Compound & Functional & Remark & n-type barrier height [eV] & p-type barrier height [eV] \\
\hline
TaSi2 on AlSb(110) & r²SCAN with HSE06 band edges & this method failed a lab check: a barrier's change between two contacts on one III–V crystal; this method failed a lab check: a barrier's change between two nitrides or other such compounds on Si or Ge & 0.91 & 0.66 \\